First-principles data

tetragonal NaZnSb (space group P4/nmm), at p = 3 GPa by PBE+SOC -> density of states within about 0.2 eV of the Fermi energy 0.080 states/eV per atom